[PBE0-D3(BJ)//ωB97X-D3(BJ)] ligand-exchange reaction HfF4 + Al(N(CH3)2)3 → Hf(N(CH3)2)F3 + Al(N(CH3)2)2F in the gas phase (remark: not checked against measurements): ΔH of reaction at 298 K = -2.4 kJ mol⁻¹
[CCSD(T)//ωB97X-D3(BJ)] gas-phase ligand-exchange reaction TiH2Cl2 + SiH4 → TiH3Cl + SiH3Cl (remark: not checked against measurements): ΔH of reaction at 298 K = 130.6 kJ mol⁻¹
[PBE0-D3(BJ)//ωB97X-D3(BJ)] gas-phase oxidative addition Rh(EtCp)(CO) + CH4 → RhH(EtCp)(CH3)(CO) (remark: the same calculation in ωB97M-V missed its lab check on transition metals' reaction enthalpies): ΔH of reaction at 298 K = -72.5 kJ mol⁻¹
[CCSD(T)//ωB97X-D3(BJ)] gas-phase ligand-exchange reaction GeH3CH3 + Al(CH3)3 → GeH2(CH3)2 + AlH(CH3)2 (remark: not checked against measurements): ΔH of reaction at 298 K = 11.8 kJ mol⁻¹